DFT results

1. In4GaN5 [I-4], (312) surface plane: r2SCAN+rVV10 surface formation energy 1.80 J m⁻²
2. CuBe18BSe20 [P-42m]: HSE06 average volume per atom 17.1 Å³/atom
3. CsAgCuTaTe4 [Pma2]: HSE06 calculated direct band gap 1.99 eV, bandgap calculated with spin–orbit coupling (SOC) 1.67 eV
4. CdZn3O4 [P-4m2], temperature: 300: Boltzmann equation in PET-MAD, on a structure that the potential relaxed and DFT didn't mean lattice thermal conductivity κ_L at 300 K (BTE, machine learning potential) 10.61 W/(m·K), maximum directional lattice thermal conductivity κ_lat at T = 300 K (BTE with MLIP force constants) 13.52 W/(m·K), lattice contribution to the thermal conductivity at 300 K, minimized over direction (Boltzmann equation, ML interatomic potential) 4.81 W/(m·K), κ_L,max/κ_L,min at 300 K (MLIP, BTE) 2.81, MLIP-BTE average κ_lat at 300 K with no isotope scattering 11.31 W/(m·K), average phonon broadening relative to mode frequency at 300 K from the BTE with a machine-learning force field 1.14 %
5. CaLaMg2Au3Te2 [P4/nmm]: r²SCAN average volume per atom 26.0 Å³/atom
6. CuBe3AlO5 [P63mc]: r²SCAN r²SCAN fraction of the positive part of CTE(300 K) compensated by modes with γ_i < 0 1 %, mean linear thermal expansion coefficient at 300 K within the full quasi-harmonic approximation (r2SCAN) 5.3 10⁻⁶/K
7. Zr3NbNi2 [Fd-3m]: r²SCAN average volume per atom 17.8 Å³/atom
8. NdDyBiO4Cl [P4mm], carriers: electrons, per-atom: 0.05: r²SCAN r2SCAN superconducting T_c for n-type doping of 0.05 electrons/atom 2.7 K, superconducting critical temperature T_c at an electron doping of 0.05 per atom (anisotropic theory, r2SCAN) 2.7 K, electron-phonon coupling strength calculated with r2SCAN for 0.05 added electrons per atom 0.56, r2SCAN logarithmically averaged phonon energy ħω_log with 0.05 added electrons per atom 16.2 meV
9. Ca2Al3O6 [I-43m], gap: HSE06, wavelength: 589, thickness: 500: r²SCAN calculated Kane energy at the minimum direct band gap 1.87 eV
10. Ti8ON4 [P-4m2]: r²SCAN D_calc 5.05 g/cm3, signed distance to the hull of all other phases (positive above) 53 meV atom⁻¹, cohesive energy E_c 6.26 eV/atom, electronic density of states at the Fermi level N(E_F) 0.60 per eV per atom
11. Mg2Hg [R-3m]: r²SCAN total magnetic moment per atom 0.00 μB per atom
12. Mg2In [P-62m], (11-21) surface: r²SCAN surface formation energy 0.62 J m⁻²